Calculated properties

* Al2 Pt1 Rh1 (P4/mmm): vdW-DF lowest optical phonon frequency at Γ (imaginary shown as negative) 57.26 1/cm
* As2 Nb1 Si2 Ti1 (P4mm): DFT-PBEsol lowest optical phonon frequency at Γ (imaginary shown as negative) 124.1 1/cm
* In2 O6 Pb1 Sn1 (R3̄): SevenNet-0 (machine-learned potential) lowest optical phonon frequency at Γ (imaginary shown as negative) 38.77 1/cm
* Na1 Nb1 Te2 (P6̄m2): HISS+SOC lowest optical phonon frequency at Γ (imaginary shown as negative) 108.4 1/cm